{"compound": "tetragonal Nb2Sn", "space_group": "#139", "method": "MACE-MPA-0 (machine-learned potential)", "volume [Å³/atom]": 19.4}